Simulation summary

## trigonal In2SeS [P3m1]
LDA results
remark: doubtful: the gap is so narrow that the bands may be inverted
average electron effective mass: 0.06 mₑ